vertical CdCl$_2$/WTeSe heterostructure of monolayers | r2SCAN+rVV10 with HSE06 band edges | conduction band discontinuity ΔE$_c$ (positive if higher in CdCl$_2$) 0.374 eV
orthorhombic CaTi$_2$O$_4$ (001) with a cubic LaPd$_3$ (100) overlayer, lattice match 2 | r2SCAN+rVV10 | interface separation energy 2.05 J/m2 | shortest film–substrate distance 2.71 Å | Φ(LaPd$_3$) − Φ(CaTi$_2$O$_4$) 2.09 eV
interface of In$_x$Ga$_{1-x}$As (x = 0.25) with In$_x$Al$_{1-x}$As (x = 0.5) on InP(001) | HSE06 + spin-orbit coupling | conduction band discontinuity ΔE$_c$ (positive if higher in In$_{0.5}$Al$_{0.5}$As) 0.448 eV | valence band discontinuity ΔE$_v$ (positive if higher in In$_{0.25}$Ga$_{0.75}$As) 0.373 eV | calculated band gap of In$_{0.25}$Ga$_{0.75}$As 0.609 eV | calculated band gap of In$_{0.5}$Al$_{0.5}$As 1.43 eV
vertical MoSSe/GeS heterostructure of monolayers | r2SCAN+rVV10 with HSE06 band edges | conduction band discontinuity ΔE$_c$ (positive if higher in MoSSe) -0.518 eV
a-Ba$_2$Nb$_2$O$_7$–4H-SiC interface | r2SCAN with hybrid band edges (remark: a learned potential made the glass; this method failed a lab check: barrier for electrons) | conduction band offset (Ba$_2$Nb$_2$O$_7$ relative to 4H-SiC) -0.182 eV
cubic TiN (100)/anti-PbCl2-type Cs$_2$S (100) interface | r2SCAN+rVV10 with HSE06 band edges (remark: this method failed a lab check: a barrier's change between two metals on one substrate) | n-SBH 2.19 eV | p-SBH 1.03 eV
Fm-3m Cu(110) on Fddd Sc2S3(001) | r2SCAN+rVV10 | shortest film–substrate distance 2.34 Å | interfacial dipole 0.119 eV
Co2FeSi [Fm-3m], (210) surface | r2SCAN | work function Φ 4.45 eV
orthorhombic NiSi (001) with a kagome CoSn (10$\bar{1}$0) overlayer, lattice match 2 | r2SCAN+rVV10 | interface separation energy 3.20 J/m2 | shortest film–substrate distance 2.11 Å | Φ(CoSn) − Φ(NiSi) -0.160 eV
zircon-type HfSiO$_4$ (101)/cubic InSb (110) | r2SCAN+rVV10 with HSE06 band edges | valence band discontinuity ΔE$_v$ (positive if higher in HfSiO$_4$) -3.37 eV | conduction band discontinuity ΔE$_c$ (positive if higher in HfSiO$_4$) 3.84 eV
Fd-3m Mg2GeO4(110) on Pn-3m Cu2O(110), fit 2 | r2SCAN+rVV10 with HSE06 band edges | valence band discontinuity ΔE$_v$ (positive if higher in Mg$_2$GeO$_4$) -2.41 eV | conduction band discontinuity ΔE$_c$ (positive if higher in Mg$_2$GeO$_4$) 0.884 eV
monoclinic ZnWO$_4$ (010) with a hexagonal BeO (10$\bar{1}$0) overlayer | r2SCAN+rVV10 | interface separation energy 0.851 J/m2 | shortest film–substrate distance 1.71 Å | interfacial dipole 0.714 eV